Computed values

InGaSe2 (space group P-3m1), sheet, 2 layers
functional: DFT-LDA
ionization potential: 5.61 eV